Relaxed structures from a DFT study of the aqueous equilibrium [Pd(HSO4)(H2O)3]⁺ ⇌ [Pd(SO4)(H2O)3] + H⁺; ligand, in any protonation state: sulfate

They can include metastable forms and fragments. Learned potentials proposed many of the starting structures.

A dissolved species (7 H, 7 O, 1 Pd and 1 S atoms, charge +1, singlet), relaxed in B3LYP-D4 in a continuum of water:
16
pbc="F F F"
Pd 0.088 -0.235 -0.822
O 0.352 -0.962 1.047
S 0.636 -0.112 2.262
O 1.644 0.888 1.986
O -0.679 0.753 2.495
O 0.836 -0.969 3.395
O -0.166 0.451 -2.737
O 1.794 0.874 -0.718
O -1.566 -1.427 -0.966
H 1.965 1.107 0.227
H -1.433 0.197 2.777
H 0.074 -0.222 -3.402
H -1.088 0.7 -2.935
H 1.72 1.714 -1.208
H -2.353 -0.957 -1.3
H -1.824 -1.801 -0.102

A dissolved species (7 H, 7 O, 1 Pd and 1 S atoms, charge +1, singlet), relaxed in B3LYP-D4 in a continuum of water:
16
pbc="F F F"
Pd 0.126 -0.206 -0.808
O 0.645 -0.991 0.981
S 0.71 -0.213 2.273
O 1.363 1.066 2.068
O -0.801 0.077 2.68
O 1.202 -1.057 3.319
O -0.375 0.546 -2.648
O 1.509 1.279 -0.63
O -1.19 -1.753 -1.028
H 1.618 1.49 0.33
H -1.211 0.765 2.118
H -0.125 -0.058 -3.373
H -1.335 0.69 -2.745
H 1.234 2.103 -1.073
H -2.092 -1.461 -1.256
H -1.277 -2.277 -0.209

A dissolved species with 12 outer waters (31 H, 19 O, 1 Pd and 1 S atoms, charge +1, singlet), relaxed in B3LYP-D4 in a continuum of water:
52
pbc="F F F"
Pd 1.322 -0.827 0.161
O 2.078 -0.891 2.049
S 1.579 0.083 3.095
O 1.894 1.454 2.717
O 0.025 -0.011 3.054
O 2.066 -0.334 4.386
O 0.475 -0.783 -1.694
O 2.129 1.026 -0.119
O 0.647 -2.726 0.48
H 2.406 1.368 0.756
H -0.349 -1.009 2.957
H 1.154 -0.824 -2.458
H -0.175 -1.527 -1.786
H 1.472 1.739 -0.467
H -0.06 -2.943 -0.188
H 0.176 -2.734 1.359
O -2.781 -1.788 0.842
H -3.733 -1.914 0.974
H -2.62 -0.804 0.892
O 0.022 3.398 1.78
H 0.624 2.725 2.16
H -0.866 3.028 1.909
O -2.076 0.8 1.034
H -1.826 1.024 0.106
H -1.24 0.709 1.521
O 3.655 1.289 -2.528
H 3.353 1.138 -1.611
H 3.208 2.137 -2.77
O -1.242 -3.797 4.857
H -1.984 -3.498 5.406
H -1.431 -4.731 4.675
O 0.564 2.916 -0.858
H -0.246 2.448 -1.193
H 0.331 3.228 0.053
O -1.343 -2.721 -1.277
H -1.741 -3.437 -1.794
H -2.017 -2.421 -0.614
O -1.412 1.283 -1.591
H -0.802 0.546 -1.798
H -2.056 1.35 -2.336
O 2.196 3.603 -2.988
H 2.679 4.43 -2.843
H 1.606 3.509 -2.205
O -0.849 -2.305 2.664
H -1.681 -2.215 2.13
H -1.038 -2.872 3.461
O -3.252 1.559 -3.609
H -2.847 1.77 -4.465
H -3.77 0.756 -3.776
O 2.204 -0.715 -3.594
H 2.802 0.016 -3.273
H 2.764 -1.505 -3.646
